Calculated properties

an O vacancy with added NH near the interface of amorphous HfO2 on amorphous In2O3, 5.4 Å into the amorphous HfO2 from interface 1 / TASK (remark: one site in one model; a metastable level in HSE06; the passivant doesn't stay bonded at the defect; the defect moves or rebonds away from this site; a nearby site is lower; a lower state of another sort isn't counted; includes a wider rearrangement of the stack; its depth differs with its charge; the same calculation in HSE06 missed its lab check) / E_t − E_v (+3/+2), a-In2O3 0.83 eV